DFT results

Fe2NCl (Pna21) by r2SCAN+rVV10 → formation energy per atom -0.34 eV per atom
NaBeN (P42/mmc) by hybrid DFT (HSE06) → calculated band gap 0.95 eV
K2GdAlSe4 (I-42m) by r2SCAN+rVV10 → theoretical density 4.39 g/cm^3, formation energy with respect to competing phases 136 meV atom⁻¹, cohesive energy per atom 4.13 eV per atom
YbZnF4 (I41/a) by DFT (r2SCAN) → theoretical density 6.59 g/cm^3, formation energy with respect to competing phases 80 meV atom⁻¹, cohesive energy per atom 4.48 eV per atom
Na3MnPO (P4/nmm) by DFT (r2SCAN) → theoretical density 2.82 g/cm^3, formation energy with respect to competing phases 94 meV atom⁻¹, cohesive energy per atom 3.08 eV per atom
BaGe2As2 (P42mc) by r2SCAN+rVV10 → formation energy per atom -0.63 eV per atom
RbPb2Ta3O10 (Amm2) by DFT (r2SCAN) → V/N 15.0 Å³/atom
chalcopyrite lithium gallium telluride by DFT (r2SCAN) → r2SCAN electronic dielectric constant 6.67
chromium vanadate (CrVO4) (Cc) by r2SCAN+U → formation energy per atom -2.33 eV per atom
Sr3Al2Si3 (P-62m) by DFT (r2SCAN) → V/N 27.3 Å³/atom
LaCo2B2 (I4/mmm) by DFT-PBE → theoretical density 6.96 g/cm^3, formation energy with respect to competing phases -51 meV atom⁻¹, cohesive energy per atom 5.84 eV per atom, D(E_F) 0.44 per eV per atom
LiCr2O5 (C2/c) by r2SCAN+U → maximum on-site magnetic moment 2.07 μ_B, magnetisation μ_0M 0.38 T, unsigned degree of spin polarisation at E_F 100 %, magnetic energy difference ΔE = E_other − E_FM (lowest-energy other order) 28 meV per magnetic atom
Tl2PoSe4 (C2/m) by r2SCAN+rVV10 → magnetic moment 0.00 μ_B/atom
Ti2SnB (Cmcm) by DFT (r2SCAN) → magnetic moment 0.00 μ_B/atom
lithium zinc silicate (Li2ZnSiO4) (C2221) by DFT (r2SCAN) → formation energy per atom -2.48 eV per atom
LuBiTe2S (Pnma) by hybrid DFT (HSE06) → calculated minimum vertical gap between the valence and conduction bands 1.77 eV